zinc oxide, copper–nitrogen defect pair (Cu<sub>Zn</sub>–N<sub>O</sub>), charge -1, spin 1/2, about C3v symmetry, nucleus: Zn with 1 N at 1.92 Å and 3 O at 2.01 to 2.03 Å, 3.09 Å from the atom with the most spin, mean of 3 alike; PBEsol on HSE06 geometries (remark: the isotropic part lacks core polarization); isotropic hyperfine coupling constant of ⁶⁷Zn: -4.09 MHz; axial hyperfine parameter b(⁶⁷Zn) (where A∥ = a + 2b): -1.67 MHz
IGZO (space group P2/m), gold dopant on a gallium site (Au<sub>Ga</sub>), Ga and Zn ordered in rows, charge -1, spin 1/2, about Cs symmetry, nucleus: Zn with 5 O at 1.99 to 2.12 Å, 3.13 Å from the atom with the most spin, mean of 2 alike; DD-PBE0 on HSE06 geometries (remark: the isotropic part lacks core polarization); isotropic hyperfine coupling constant of ⁶⁷Zn: -4.07 MHz; axial hyperfine parameter b(⁶⁷Zn) (where A∥ = a + 2b): 0.07 MHz